Simulation summary

[DFT-PBEsol] zinc-blende gallium antimonide, erbium at the gallium position (Er_Ga), neutral charge state, relaxed off-site Er, interstitial-vacancy-like configuration (remark: from a small supercell, whose images affect the defect strongly; the host's gap nearly or wholly closes in this functional): on-site force constant of Er along the softest direction = 6.2 eV/Å², middle eigenvalue of the on-site force-constant matrix of Er = 8.0 eV/Å², on-site force constant of Er along the stiffest direction = 8.0 eV/Å²